First-principles data

Calculations on interstitial molecular N2 in amorphous indium gallium oxide (In:Ga = 1:5) (void-adjacent site where it sits as molecular N2 in charge state 0, neither N bonded to a metal, EF at the CBM, relative to N2 gas) with HSE06 (relaxed in HSE06) (remark: a learned potential made the glass; not checked against measurements; without dispersion; one site in one model) yield an E^f (q = 0) of 0.83 eV.
With DD-PBE0, we obtain for F_O in a-InGaZnO4 (EF at CBM, vs. ½F2 and ½O2, original O-site coordination: 1 Ga (1.92 Å) + 3 Zn (1.94, 1.99, 2.06 Å)) (remark: a learned potential made the glass; not checked against measurements; one site in one model) an E^f (q = +1) of 0.07 eV and an E^f (q = -1) of 0.84 eV.
Calculations on CH3O adsorbed on Mo/N-terminated β-Mo2N(001) with rev-vdW-DF2 (remark: this method missed its lab check) yield a formation energy w.r.t. CH4(g) + H2O(g) + H2(g) of -0.05 eV.
With r2SCAN+rVV10//rev-vdW-DF2, we obtain for CH2N(ads) on Ru(0001) (remark: the same calculation in rev-vdW-DF2 missed its lab check) a formation energy w.r.t. CH4(g) + NH3(g) + H2(g) of 0.50 eV.